First-principles data

| Crystal | Symmetry | Case | Method | Remark | Result | lab value |
|---|---|---|---|---|---|---|
| RhSnV | F$\bar{4}$3m, cubic | - | PBEsol | - | lowest optical phonon at the zone centre (negative if imaginary) 200.2 cm⁻¹; mean lattice thermal conductivity at 300 K 12.89 W/(m K); mean lattice thermal conductivity at 300 K with a single isotope of each element 13.36 W/(m K) | - |
| SiTa | Pnma, orthorhombic | - | r²SCAN+rVV10 | doubtful: it includes the strain energy of another functional's geometry | formation energy -0.43 eV per atom | - |
| As$_2$S$_3$ (arsenic trisulfide) | Pnma, orthorhombic | - | DSH | - | calculated smallest direct gap 1.830 eV | As2S3 (phase not stated): smallest direct gap = 2.8 eV (single crystal, absorption) |
| InGaAs2O8 | Immm | - | r2SCAN | - | mean electron effective mass 0.22 electron masses | - |
| CdHg$_3$O$_6$Zn$_2$ | P1, triclinic | - | PBEsol | - | bulk modulus 102 GPa | - |
| AlMnSn | P4$_2$/mmc, tetragonal | - | HSE06 | - | density of states within about 0.2 eV of the Fermi level 0.341 states/eV per atom; spin polarisation near the Fermi level 11.85 %; largest spin moment on one atom 3.946 μB | - |
| Ag$_4$CsKRb$_2$S$_4$ | C2/m, monoclinic | +1% (100) biaxial strain | HSE06 | - | calculated band gap 1.35 eV | - |
| BaNiPt | Imma, orthorhombic | - | LDA | - | density of states within about 0.4 eV of the Fermi level 0.580 states/eV per atom | - |
| C$_2$N$_3$Nb$_2$W$_3$ | P$\bar{6}$m2, hexagonal | - | LDA | - | density of states within about 0.2 eV of the Fermi level 0.260 states/eV per atom | - |
| N$_6$Ta$_5$V | P$\bar{6}$, hexagonal | - | r2SCAN | doubtful | density of states within about 0.4 eV of the Fermi level 0.139 states/eV per atom | - |
| Al$_2$Mg$_6$N | Fm$\bar{3}$m, cubic | - | SCAN+rVV10 | - | density of states within about 0.2 eV of the Fermi level 0.428 states/eV per atom | - |
| Y2Te3 | R-3c | - | HSE06 | doubtful: it includes the strain energy of another functional's geometry | formation energy -1.66 eV per atom | - |
| MoPtTe$_4$ | P$\bar{6}$m2, hexagonal | - | r²SCAN+rVV10 | - | formation energy -0.16 eV per atom | - |
| half-Heusler GeHfPt | F$\bar{4}$3m, cubic | (111) in-plane biaxial strain of +2.4%, no out-of-plane cell relaxation | HSE06 | - | calculated band gap 1.28 eV | - |
| CNS$_2$Y$_4$ | P2/m, monoclinic | - | rev-vdW-DF2 | - | volume 18.1 Å³ per atom | - |
| Ca$_4$Ga$_6$O$_{13}$ | I$\bar{4}$3m, cubic | - | MACE-MPA-0 (machine-learned potential) | without LO-TO splitting | highest zone-center phonon frequency 685 cm⁻¹ | - |
| CsScS2 | R-3m | - | SevenNet-l3i5 (machine-learned potential) | - | lowest optical phonon at the zone centre (negative if imaginary) 65.71 cm⁻¹ | - |
| CsIn$_2$KO$_2$ | Cm, monoclinic | +2.4% [001]/[010] shear strain | PET-OMat-S (machine-learned potential) | - | lowest optical phonon at the zone centre (negative if imaginary) 48.96 cm⁻¹ | - |
| AlB$_7$N$_8$ | P3m1, trigonal | +1% (0001) biaxial strain | HSE06+BSE | - | binding energy of the lowest direct exciton 0.816 eV; energy of the lowest bright exciton 5.495 eV; refractive index at 589 nm with excitons 2.155 | - |
| MgInAlSe2S2 | C2 | - | HSE06 | - | calculated band gap 3.05 eV | - |
| PtSiTi | F$\bar{4}$3m, cubic | -0.5% (001) biaxial strain | PBEsol+DMFT | - | largest lasting moment of a d shell in the paramagnet 0.000 μB; largest instantaneous moment of a d shell 1.574 μB | - |
| GaMgRhTi | F$\bar{4}$3m, cubic | - | PET-OMAD-S (machine-learned potential) | - | shear modulus (Hill average) 40.32 GPa; Young's modulus (Hill average) 109.8 GPa; elastic constant C11 150.8 GPa; elastic constant C12 123.5 GPa; elastic constant C44 80.10 GPa; Poisson's ratio (Hill average) 0.362 | - |
| AuNi$_4$ | R$\bar{3}$m, rhombohedral | - | HSEsol | doubtful: the cell isn't fully relaxed | volume 12.4 Å³ per atom | - |
| BiTlSe3 | R3m | - | PET-OMAD-S+D3(BJ) (machine-learned potential) | without LO-TO splitting | highest zone-center phonon frequency 170 cm⁻¹ | - |
| rock-salt tantalum carbide | - | -0.5% (110) biaxial strain | HSE06 | - | lowest optical phonon at the zone centre (negative if imaginary) 569.5 cm⁻¹ | - |
| AuCdCsSe$_2$ | Cmme, orthorhombic | -0.75% (001) biaxial strain | HSE06 | - | calculated band gap 2.69 eV | - |
| AgCuHf | I4mm, tetragonal | - | PBEsol | - | resistivity times mean free path, ρλ (mean over directions) 19.18 10⁻¹⁶ Ω m²; resistivity times mean free path, ρλ (in the basal plane) 14.97 10⁻¹⁶ Ω m²; resistivity times mean free path, ρλ (along c) 43.80 10⁻¹⁶ Ω m²; Poisson's ratio (Hill average) 0.399 | - |
| RuW$_4$ | I4/mmm, tetragonal | - | PBEsol | - | resistivity times mean free path, ρλ (in the basal plane) 5.593 10⁻¹⁶ Ω m²; resistivity times mean free path, ρλ (along c) 6.892 10⁻¹⁶ Ω m²; Poisson's ratio (Hill average) 0.362; longitudinal speed of sound in a polycrystal 4.948 km/s; transverse speed of sound in a polycrystal 2.301 km/s; elastic Debye temperature 310.6 K | - |
| AgAuIn$_2$ | P$\bar{3}$m1, trigonal | - | PET-OMat-S (machine-learned potential) | - | elastic constant C11 47.79 GPa; elastic constant C12 57.36 GPa; elastic constant C13 44.30 GPa; elastic constant C33 77.97 GPa; elastic constant C44 13.81 GPa | - |
| SiTiV | P4/nmm, tetragonal | - | mBEEF | doubtful: it includes the strain energy of another functional's geometry | formation energy -0.34 eV per atom | - |
| Hg$_2$MgS$_6$Zn$_3$ | Cm, monoclinic | - | HSE06 | - | formation energy -0.81 eV per atom | - |
| Al$_2$GaP$_3$ | R3, rhombohedral | - | r2SCAN | without LO-TO splitting | highest zone-center phonon frequency 439 cm⁻¹ | - |